Simulation summary

formula  space group  case  theory  result
Ni2Al3  #164  Pt diffusing by the vacancy mechanism, occupying the Ni lattice site, associated with a missing Ni atom  r²SCAN  Pt magnetic moment at the saddle point 0 μ_B; relaxation volume ΔV_rel at the transition state 6.4 Å3; shortest Pt–Al separation in the transition-state geometry 2.38 Å; shortest Pt–Ni separation in the transition-state geometry 2.86 Å
Zr (zirconium)  #194  Pt diffusing by the vacancy mechanism, occupying the Zr lattice site, associated with a missing Zr atom  r²SCAN  Pt magnetic moment at the saddle point 0 μ_B; relaxation volume ΔV_rel at the transition state -17.1 Å3; shortest Pt–Zr separation in the transition-state geometry 2.63 Å